First-principles data

Q: What does diffusion Monte Carlo on cohesion (with LDA's fixed nodes) give for Al2CS (I-42d)?
A: The DMC cohesive energy is 5.19 eV/atom.

Task: estimate the derived from diffusion Monte Carlo on cohesion (with LDA's fixed nodes) and from the RPA on formation and cohesion (on r²SCAN's orbitals) result for monoclinic SbAsSe3 (P21/c, monoclinic).
Answer: RPA underestimation of the cohesive energy 0.10 eV/atom

Q: What does PBEsol+DMFT at 600 K with a fixed double counting give for GdFeO3-type BiMnO3 (double counting: fixed, bands: pbesol, kelvin: 600)?
A: The relative DMFT spectral weight of the magnetic ions at the poorer gap edge (taken as 0 for no gap or a gap set by a wide band) is 0.00 %.

Q: What does DFT (r2SCAN) give for tetragonal Ba2CuIrO6 (I4/m, tetragonal)?
A: The E_form is -1.79 eV/atom.

Task: estimate the DFT (r2SCAN) result for the (100) face of sulvanite Cu3VS4 (P-43m, cubic) (remark: may be polar).
Answer: surface energy γ 0.72 J/m2

Q: What does DFT (r2SCAN) give for orthorhombic CrGa4 (Pnnm, orthorhombic)?
A: The E_form is 0.01 eV/atom.

Q: What does r²SCAN+U give for monoclinic BiMnVO5 (P21/c, monoclinic)?
A: The K_0 is 70 GPa.

Task: estimate the r²SCAN+DMFT at 300 K with a fixed double counting result for cubic Mn2VGa (Fm-3m, cubic) (double counting: fixed, bands: r2scan, kelvin: 300).
Answer: relative DMFT spectral weight of the magnetic ions at the poorer gap edge (taken as 0 for no gap or a gap set by a wide band) 0.00 %

Q: What does r²SCAN+rVV10 give for the (22-1) face of monoclinic Hg2CdS3 (Cc, monoclinic)?
A: The surface energy γ is 0.48 J/m2.

Task: estimate the r²SCAN+rVV10 result for the (012) surface of Sc2Se3 (Fddd).
Answer: surface energy γ 0.73 J/m2

Task: estimate the DFT (r2SCAN) result for monoclinic Ba2CoNi4Ge4 (C2/m, monoclinic).
Answer: mass density 6.70 g/cm³, decomposition energy (negative if stable) 41 meV per atom, E_coh per atom 4.32 eV/atom and DOS at the Fermi level 0.54 per eV per atom

Q: What does DFT (r2SCAN) give for orthorhombic LiMgN?
A: The volume per atom is 10.3 Å^3/atom.